Computed values

Formula  Symmetry  Functional  Result
lithium europium germanide Li₅EuGe₂  No. 166  r²SCAN+rVV10  calculated Eg 0.0 eV
mercury titanate  No. 167  LDA  calculated direct band gap 1.54 eV